Calculated properties

Q: What does r2SCAN+rVV10 shifted to the HSE06 gap give for CuC₂O₂N₂H₁₀Cl₂ [P1̄]?
A: The onset of direct absorption at 1 per μm is 3.55 eV, the calculated onset above band gap is 0.09 eV, the onset of direct absorption at 10 per μm is 3.60 eV, the direct absorption at 589 nm is 0.00 per μm and the efficiency of an ideal solar cell 0.5 μm thick by direct absorption is 0.9 %.

Q: What does r2SCAN meta-GGA give for Mg2PtIn [P4/mmm]?
A: The wavelength (dip in reflectance) is 460 nm and the reflectance (dip in reflectance) is 65 %.

Q: What does r2SCAN meta-GGA give for ZrPd₂Zn₃ [P6/mmm]?
A: The electrons per atom (filled shells, Zr 4d) is 3.1, the band centre from the Fermi level (filled shells, Zr 4d) is -1.93 eV, the electrons per atom (filled shells, Pd 4d) is 9.4, the band centre from the Fermi level (filled shells, Pd 4d) is -3.51 eV, the electrons per atom (filled shells, Zn 3d) is 10 and the band centre from the Fermi level (filled shells, Zn 3d) is -7.45 eV.

Task: estimate the r2SCAN meta-GGA result for NiV2Se4 [C2/m].
Answer: net magnetic moment 0.0 μB per atom

Q: What does r2SCAN+U give for Sc₂V₂O₇ [Fd3̄m]?
A: The electron density of states mass is 0.57 m_e, the effective density of conduction states at 300 K is 1.1e+19 per cm³, the distance to the next conduction band of its spin is 0.00 eV, the distance to the conduction bottom of the other spin is 0.94 eV, the hole mass is 4.0 m_e and the hole density of states mass is 7.1 m_e.

Q: What does r2SCAN meta-GGA give for CaNi₂Al₄ [Pnma]?
A: The permittivity at 633 nm (ε1) is -8.4 and the permittivity at 633 nm (ε2) is 11.

Q: What does r2SCAN meta-GGA give for BaNbF₆ [R3̄m]?
A: The density is 2.99 g/cm³.

Task: estimate the HSE06 hybrid DFT result for Co₃MnSe₄ [P4̄3m].
Answer: calculated band gap 1.7 eV

Q: What does r2SCAN meta-GGA give for Sc₂NiCu [P4/mmm]?
A: The resistivity times mean free path along worst axis is 8.38 ×10⁻¹⁶ Ω m².

Task: estimate the r2SCAN meta-GGA result for Ni2Al [C2/m].
Answer: mean Bader charge (Ni) -0.98 e and mean Bader charge (Al) 1.96 e

Q: What does r2SCAN+rVV10 give for NaPb₂PuCl₈ [P2/m]?
A: The distance to the next valence band of its spin is 0.05 eV and the distance to the valence top of the other spin is 1.40 eV.

Task: estimate the r2SCAN meta-GGA result for Ca2Zn3Al5 [Ibam].
Answer: unscreened plasma energy of free electrons 4.79 eV, least unscreened plasma energy over polarisations 3.68 eV, lowest plasmon 13.16 eV, sunlight absorbed by an opaque piece 41 %, daylight through a 10 nm film 19 % and width of hyperbolic range 0.00 eV